Computed values

Q: What does hybrid DFT (HSE06) give for the (11-20) surface of W4C3 (space group R-3m) (6.0 Å film)?
A: The calculated energy band gap is 0.00 eV.

Task: estimate the HSE12s result for Ag4 Au4 Sn1 (space group #139).
Answer: calculated energy band gap 0.00 eV

Q: What does DFT-LDA give for the (100) surface of Ca2CuO3 (space group Immm) (4.8 Å film)?
A: The work function is 3.55 eV.

Task: estimate the WC result for the Bi_Sn defect (site 6 of 7) in Ge2 Si5 Sn7 (space group #44) (substituted fraction x = 1/14) (remark: doubtful: it includes the strain energy of another functional's geometry).
Answer: energy of substitution 0.78 eV

Task: estimate the hybrid DFT (HSE06) result for Pd2 Rh1 V2 (space group #139) (remark: doubtful: it includes the strain energy of another functional's geometry).
Answer: formation energy from the elements -0.40 eV atom⁻¹

Task: estimate the MACE-MPA-0 (machine-learned potential) result for Al1 Nb1 Ta1 W5 (space group #6).
Answer: Voigt–Reuss–Hill shear modulus 93.45 GPa, polycrystalline Young's modulus (Hill) 252.1 GPa, maximum phonon frequency at Γ (simulation cell) 271.4 1/cm, excess enthalpy over a mechanical mixture of Pm AlTa2W5 and Pm AlNb2W5 1.697 meV atom⁻¹, Poisson's ratio νH in the Hill approximation 0.349 and longitudinal wave velocity of the polycrystalline aggregate 5.088 km/s

Q: What does DFT (PBEsol) give for Al1 As4 B1 Ga2(010) surface (space group #8) (film 7.7 angstroms in thickness)?
A: The calculated energy band gap is 0.73 eV.

Q: What does SCAN+rVV10 give for Ce1 O6 Ti2(10-11) surface (space group #162) (film 13.0 angstroms in thickness) (remark: doubtful: it includes the strain energy of another functional's geometry)?
A: The E_surf is 1.06 J/m².

Task: estimate the DFT-LDA result for Cu5 Rh4 (space group #139).
Answer: optical reflectivity at a wavelength of 589 nm 69.75 %, refractive index at 589 nm 2.763, imaginary part of the refractive index at 589 nm 4.730, refractive index at 193 nm 1.080 and imaginary part of the refractive index at 193 nm 1.809

Task: estimate the hybrid DFT (HSE06) result for the Ga_Sn defect in Ba5 In2 Sn1 (space group #69) (substituted fraction x = 1/4).
Answer: average DOS within approximately ±0.4 eV of the Fermi level 0.844 states/eV per atom

Task: estimate the HSEsol result for the neutral V_Nb defect (site 3 of 3) in C3 Nb3 Ta1 W2 (space group #156) (supercell of 36 atoms).
Answer: average DOS within approximately ±0.4 eV of the Fermi level 0.359 states/eV per atom

Task: estimate the DFT (PBEsol) result for C1 Sc2 Sn2 Y2(100) surface (space group #139) (film 11.2 angstroms in thickness).
Answer: E_surf 1.54 J/m²

Q: What does DFT (PBEsol) give for the neutral F_i defect in palladinite (palladium(II) oxide) (oxygen-rich, 32 atoms/cell)?
A: The formation enthalpy is 0.00 eV.

Task: estimate the PBEsol+DMFT result for Fe3Ni (space group P2/m).
Answer: largest long-lived d-shell local moment in the paramagnetic state 2.045 μB and maximum equal-time d-shell moment 2.488 μB

Q: What does DFT (r2SCAN) give for Pd3 Ta1(100) surface (space group #59) (film 9.1 angstroms in thickness)?
A: The calculated energy band gap is 0.00 eV.

Q: What does DFT (PBEsol) give for B1 Cu1 Ti1(001) surface (space group #63) (film 7.5 angstroms in thickness)?
A: The E_surf is 3.08 J/m².